Calculated properties

BaSr2Cu3As3 (space group R32) was studied in MS-B86bl, where its heat of formation equals -0.8 eV per atom.
Within PBEsol, CuScBaTe3 (space group Cmcm, no. 63) is found to have a heat of formation of -1.2 eV per atom.
Within PBEsol, Ga2Au5Ge2 (space group C2/m, no. 12) is found to have a heat of formation of -0.1 eV per atom.
Within r2SCAN, PtSr2I (space group P2_1/m, no. 11) is found to have a heat of formation of -1.3 eV per atom.
Within LDA, ordered Ba0.2Sr0.8O (space group C2/m, no. 12) (remark: doubtful: it includes the strain energy of another functional's geometry) is found to have a heat of formation of -3.2 eV per atom.
Within r2SCAN, Ta3V3RhNi (space group R3) is found to have a heat of formation of -0.2 eV per atom.
Ga5Rh2 (space group C2/c, no. 15) was studied in HSE06 (remark: doubtful: it includes the strain energy of another functional's geometry), where its heat of formation equals -0.6 eV per atom.
Within HSE06, In2La4O (space group I4/mmm, no. 139) (remark: doubtful: it includes the strain energy of another functional's geometry) is found to have a heat of formation of -1.2 eV per atom.